DFT results

formula	symmetry	case	functional	remark	lowest resonant phonon-scattering frequency (sharp or broad, from the scattering phase shifts) [THz]
4H-SiC	-	Cu at the Si position, 4H polytype, silicon h site, -2 charge state with 1 unpaired spin	PBEsol (partly with r2SCAN force constants) + T-matrix	not checked against measurements; the defect's scattering is probably a little low; a charged defect's resonance can depend on the cell's size; leaves out scattering by the defect's spin or reorientation; rough, as its electronic state depends on the k-points; sensitive to a small gap between the defect's levels	4.2
C	Fd-3m	substitutional Mg dopant, net charge -2 e	PBEsol (partly with r2SCAN force constants) + T-matrix	not checked against measurements; from a small supercell, whose images affect the defect strongly	9.2